DFT results

[DFT-PBEsol] ordered CsPbCl1.5I0.5Br (Pmm2, orthorhombic), +2% (001) biaxial strain: electron band mass = 0.23 m₀
[DFT-PBEsol] H2O4SiZn (Pm, monoclinic): electron band mass = 0.36 m₀
[rSCAN] CaCdBe6S8 (P-42m): electron band mass = 0.56 m₀
[DFT-PBEsol] InGa2Al3N6 (Cm): electron band mass = 0.23 m₀
[DFT (LDA)] Al4As6GaIn (C222, orthorhombic), +1.2% (001) biaxial strain: electron band mass = 0.07 m₀
[PBEsol+D3] ordered AlP0.75As0.25 (Cm, monoclinic) (remark: doubtful): electron band mass = 0.31 m₀
[r2SCAN+D4] BrKLaN (R3m, rhombohedral): electron band mass = 0.47 m₀
[WC] AlInN3Y (P3m1, trigonal), -3% (0001) biaxial strain: electron band mass = 0.42 m₀
[DFT-PBEsol] ordered Si0.5Ge2.5N4 (Pm, monoclinic), +1.2% (001) biaxial strain: electron band mass = 0.27 m₀
[DFT-PBEsol] CuGaMg4O6 (P2/m, monoclinic): electron band mass = 0.58 m₀
[DFT (LDA)] AlGaInP3 (Cm, monoclinic) (remark: doubtful): electron band mass = 0.35 m₀
[rSCAN] Cl3LiTl (Fm-3m, cubic): electron band mass = 0.28 m₀
[rev-vdW-DF2] phosphorus tribromide (P6_3, hexagonal): electron band mass = 1.04 m₀
[DFT-PBE] HfO4Sn (Cmmm, orthorhombic), -0.8% (100) biaxial strain: electron band mass = 0.33 m₀
[WC] ordered CsTa0.5Nb0.5O3 (P4/mmm, tetragonal): electron band mass = 0.40 m₀
[PBE+D3(BJ)] SnSiO4 (Pmmm), at 10 GPa: electron band mass = 0.27 m₀
[RPBE+D3] BeCdTe3Zn (P3m1, trigonal): electron band mass = 0.11 m₀
[DFT-PBEsol] Sn2TiSiO8 (Cmm2): electron band mass = 1.35 m₀
[DFT-PBE] Al2LuO6Y (R32, rhombohedral), P = 1.5 GPa: electron band mass = 1.32 m₀
[DFT-PBEsol] BGaP2 (R3m, rhombohedral): electron band mass = 0.31 m₀
[DFT (LDA)] GaY2BN4 (P3m1): electron band mass = 0.16 m₀
[BLYP] ordered Sn1.5Ge1.5N4 (Pm, monoclinic): electron band mass = 0.17 m₀
[DFT-r2SCAN] bismuth niobate (P-4m2, tetragonal) (remark: doubtful): electron band mass = 0.76 m₀
[r2SCAN+rVV10] Sr2HfPbO6 (P4/mmm): electron band mass = 0.24 m₀